Formula	Space group	Theory	Formation energy from the elements [eV atom⁻¹]
TcIn7Ag8Te8Se8	C2	HSEsol	-0.4